DFT results

Task: estimate the DFT-PBEsol result for the (100) face of orthorhombic Cd₃SSe₂ [Imm2] (t_film = 6.5 Å) (remark: doubtful: it includes the strain energy of another functional's geometry).
Answer: γ_surf 0.47 J/m²

Q: What does MACE-MPA-0 (machine-learned potential) give for the (11-20) surface of HfNbC2 [R-3m] (8.0 Å film)?
A: The γ_surf is 2.87 J/m².

Q: What does DFT (r2SCAN) give for the (010) face of monoclinic Na₂LiRh₃O₆ [C2/m] (t_film = 4.7 Å)?
A: The γ_surf is 2.08 J/m².

Task: estimate the PET-MAD-S 1.6 (machine-learned potential) result for the (110) surface of Ta2V [I4/mmm] (11.2 Å film).
Answer: γ_surf 2.64 J/m²